First-principles data

compound, space group, method, result
C12H17ClN2OS, P-1, r2SCAN meta-GGA, "bandgap (r2SCAN, SOC not included) 3.67 eV"
Lu2CBr2, No. 166, r2SCAN+SOC, valence-band spin splitting 0.00 meV; valence-band spin-splitting coefficient α 0.00 eV Å; SOC-induced conduction-band spin splitting 0.00 meV; SOC-induced spin-splitting parameter α (conduction band) 0.00 eV Å
GaCrO3 (gallium chromium oxide), No. 15, r2SCAN+U, stiffness matrix element C46 14.9 GPa
Ta-Cr compound Ta3Cr, No. 71, r2SCAN meta-GGA, ⟨ε_2^inter⟩ (800–2500 nm) 35